Simulation summary

r²SCAN run on ScMg₅ intermetallic (space group P4/mmm, #123) finished: CIE L* = 91, CIELAB a* = 0.00, CIE b* = -2, C* (CIELAB color) = 2
r²SCAN run on CaAu₄Si (calcium gold silicide) (space group Cmcm, #63) finished: CIE L* = 85, CIELAB a* = -1, CIE b* = 11, C* (CIELAB color) = 12
r²SCAN run on Ca₂MgPt₃ intermetallic (space group R3̄m, #166) finished: CIE L* = 76, CIELAB a* = 6, CIE b* = 5, C* (CIELAB color) = 8
r²SCAN run on Mg₅Ni intermetallic (space group Pmma, #51) finished: CIE L* = 90, CIELAB a* = -1, CIE b* = -3, C* (CIELAB color) = 3
r²SCAN run on LaAg3 (space group P63/mmc) finished: CIE L* = 82, CIELAB a* = 5, CIE b* = 9, C* (CIELAB color) = 10
r²SCAN run on Pt2ZrIn (space group Pmmn) finished: CIE L* = 76, CIELAB a* = 1, CIE b* = 2, C* (CIELAB color) = 2
r²SCAN run on SrAu₃Zn₂ intermetallic (space group Cmcm, #63) finished: CIE L* = 87, CIELAB a* = -4, CIE b* = 6, C* (CIELAB color) = 7
r2SCAN+rVV10 run on CuTeSe₄ (space group P2/c, #13) finished: CIE L* = 73, CIELAB a* = 0.00, CIE b* = 2, C* (CIELAB color) = 2
r²SCAN run on Mg3IrZn2 (space group P2/m) finished: CIE L* = 87, CIELAB a* = 0.00, CIE b* = 5, C* (CIELAB color) = 5
r²SCAN run on Sr₂Rh₂CuGe₃ (strontium rhodium copper germanide) (space group Amm2, #38) finished: CIE L* = 76, CIELAB a* = -1, CIE b* = 10, C* (CIELAB color) = 10
r²SCAN run on Ti₂NiB₂ (titanium nickel boride) (space group Cmmm, #65) finished: CIE L* = 76, CIELAB a* = -1, CIE b* = -1, C* (CIELAB color) = 1
r²SCAN run on Pd₈Pt₂Te (palladium platinum telluride) (space group C2/m, #12) finished: CIE L* = 86, CIELAB a* = 0.00, CIE b* = 4, C* (CIELAB color) = 4
r²SCAN run on La₃Mg₂In intermetallic (space group P4/mmm, #123) finished: CIE L* = 80, CIELAB a* = -1, CIE b* = 0.00, C* (CIELAB color) = 1
r2SCAN+rVV10 run on Au₃Bi₂Sb₂ (gold bismuth antimonide) (space group C2/m, #12) finished: CIE L* = 85, CIELAB a* = 0.00, CIE b* = 2, C* (CIELAB color) = 2
r2SCAN+rVV10 run on Cu2CdGeTe2Se2 (space group Fmm2) finished: CIE L* = 60, CIELAB a* = -1, CIE b* = -6, C* (CIELAB color) = 6
r²SCAN run on Ba₃Pt₄Sn₄ intermetallic (space group Immm, #71) finished: CIE L* = 78, CIELAB a* = -1, CIE b* = 20, C* (CIELAB color) = 20
r²SCAN run on Mg2CuZn (space group Cmcm) finished: CIE L* = 92, CIELAB a* = 0.00, CIE b* = 0.00, C* (CIELAB color) = 0.00
r²SCAN run on ScPdAs (scandium palladium arsenide) (space group Pnma, #62) finished: CIE L* = 77, CIELAB a* = 1, CIE b* = 3, C* (CIELAB color) = 3
r²SCAN run on Y₃Mg₂Pd₄ intermetallic (space group C2/m, #12) finished: CIE L* = 78, CIELAB a* = 1, CIE b* = 10, C* (CIELAB color) = 10
r²SCAN run on Ba3Au2In7 (space group R-3m) finished: CIE L* = 83, CIELAB a* = 2, CIE b* = 2, C* (CIELAB color) = 3
r²SCAN run on K2NiF4-type Cs₂AgF₄ (space group I4/mmm, #139) finished: CIE L* = 22, CIELAB a* = 4, CIE b* = -9, C* (CIELAB color) = 9
r2SCAN+rVV10 run on ordered K₀.₅Li₀.₅Se (space group I4̄2d, #122) finished: CIE L* = 52, CIELAB a* = 47, CIE b* = 23, C* (CIELAB color) = 53
r2SCAN+rVV10 run on Y₂SnTe (yttrium tin telluride) (space group R3̄m, #166) finished: CIE L* = 68, CIELAB a* = 0.00, CIE b* = 3, C* (CIELAB color) = 3
r²SCAN run on NdPtGa intermetallic (space group Pnma, #62) finished: CIE L* = 75, CIELAB a* = 4, CIE b* = 5, C* (CIELAB color) = 6
r²SCAN run on Ti₃Mo₂Zn intermetallic (space group Cmmm, #65) finished: CIE L* = 81, CIELAB a* = -3, CIE b* = 2, C* (CIELAB color) = 4
r²SCAN run on LaRuBN (space group P4/nmm, #129) finished: CIE L* = 75, CIELAB a* = 7, CIE b* = 8, C* (CIELAB color) = 11
r2SCAN+rVV10 run on SmAuBi₂ intermetallic (space group P4/nmm, #129) finished: CIE L* = 84, CIELAB a* = -1, CIE b* = 2, C* (CIELAB color) = 2
r²SCAN run on BaGaAsF (space group P4/nmm, #129) finished: CIE L* = 68, CIELAB a* = -7, CIE b* = 0.00, C* (CIELAB color) = 7
r²SCAN run on RhIr₃Ge₄ (rhodium iridium germanide) (space group Pm, #6) finished: CIE L* = 73, CIELAB a* = 3, CIE b* = -2, C* (CIELAB color) = 4
r²SCAN run on Sc₂CuAl intermetallic (space group Amm2, #38) finished: CIE L* = 76, CIELAB a* = 5, CIE b* = 12, C* (CIELAB color) = 13
r²SCAN run on Sc₅Ni₂RhIn₂ intermetallic (space group P4/mbm, #127) finished: CIE L* = 76, CIELAB a* = 1, CIE b* = 0.00, C* (CIELAB color) = 1
r²SCAN run on Ca₈CuSn₂ intermetallic (space group C2/m, #12) finished: CIE L* = 75, CIELAB a* = 2, CIE b* = 1, C* (CIELAB color) = 2